Calculated properties

Task: estimate the DFT-r2SCAN result for scandium zinc gallium germanide (Sc3ZnGa3Ge2) in P-62m.
Answer: lattice constant a 6.832 Å, lattice constant c 3.910 Å, density 5.827 g/cm³, mean distance to the nearest neighbour 2.638 Å and shortest distance between two atoms 2.595 Å

Task: estimate the DFT-r2SCAN result for I_{Te} in Ag2CdGeSe2Te2 in Fmm2 (site fraction 1/8).
Answer: lattice constant a 8.546 Å, lattice constant b 8.864 Å, lattice constant c 12.52 Å, mean distance from the doped site to its 4 nearest neighbours 2.974 Å and change in volume per atom 1.192 %